Computed values

r²SCAN+rVV10 gives trigonal Ca3SbTe (#156) an E_form of -1.23 eV atom⁻¹. r²SCAN gives the (31-2) surface of Nd5NSe4 (C2/m) (remark: on (31−2), N next to Nd, H to N and Nd) an activation barrier E_a for NH3(ads) dissociation calculated with the r2SCAN functional of 0.61 eV and a r2SCAN transition-state energy for NH3 dissociation of -0.23 eV. r²SCANh predicts that triclinic Ti8SbSi15O47F (#1) has a theoretical E_gap of 3.35 eV. r²SCAN predicts that a tetragonal GaCo2Sc4Ge(112) slab (#123) has a work function of 3.87 eV. r²SCAN gives a rhombohedral TiSi3C4(11-26) slab (#160) (remark: may be polar) an E_surf of 2.82 J/m^2. In the lab, Ga2Te3 (sphalerite, F-43m) shows a band gap of 1.35 eV (298 K). an optimally tuned hybrid with spin-orbit coupling predicts that monoclinic Ga2Te3 (#9) has a theoretical E_gap of 1.34 eV. r²SCAN predicts that rhombohedral Al2CaTe2S2 (#166) has a magnetic moment per atom of 0.00 μ_B/atom. r²SCAN predicts that trigonal MgCa2SeS2 (#156) has a magnetic moment per atom of 0.00 μ_B/atom. r²SCANh predicts that BiCu15CdZn8Ge7S32 (P1) has an energy above the convex hull of competing phases of 24 meV atom⁻¹. r²SCAN+rVV10 predicts that tetragonal Ca3BaTe2Se2 (#129) has a V/N of 31.6 Å3/atom. r²SCAN+U gives orthorhombic Rh3NiO8 (#69) (remark: the magnetic order is undecided) a magnetic moment per atom of 0.24 μ_B/atom. HSEsol gives PbAl2Se2S2 (Cccm) a theoretical E_gap of 2.96 eV. r²SCAN gives a neutral Cu vacancy (V_Cu) in orthorhombic GaCuBaNa2Si3 (#31) a net magnetic moment of the vacancy supercell relative to the pristine supercell of 0.00 μ_B. r²SCAN predicts that cubic AlGe14Si (#216) has a G of 41 GPa and a Young's modulus E of 103 GPa. r²SCAN gives an orthorhombic TiLa2N3(103) slab (#71) an ionization potential of 2.88 eV. r²SCAN gives a neutral Mg vacancy (V_Mg) in cubic PtMgTe (#216) (Mg-rich growth conditions) an E_f of 0.96 eV. DD-RSH-CAM with spin-orbit coupling predicts that NiAs-type MgTe has a theoretical DD-RSH-CAM E_g(min. direct) − E_g(fundamental) of 1.38 eV. r²SCAN gives monoclinic Ti9Mg6N16 (#10) a V/N of 10.1 Å3/atom. HSE gives rhombohedral VAlO4 (#148) a theoretical direct band gap of 4.56 eV. r²SCAN gives Mn2CrMo2O12 (Pbcn) a magnetic moment per atom of 0.00 μ_B/atom. r²SCAN predicts that tetragonal MoGa2O6 (#136) has a theoretical E_gap of 1.01 eV. r²SCAN gives a triclinic WBi14O24(110) slab (#1) an E_surf of 0.25 J/m^2. r²SCAN predicts that monoclinic Nb4CsO10 (#14) has an elongation of the Wulff shape of 1.09, an equilibrium morphology flatness of 3.91, a fraction of the Wulff shape covered by the predominant {hkl} family of 64 %, an average surface energy γ_avg of the Wulff particle of 0.32 J/m^2 and an energy of formation of a 5 nm nanocrystal of -2.756 eV atom⁻¹. r²SCAN predicts that Ba4SiSb4 (P42/nmc) has a V/N of 39.8 Å3/atom.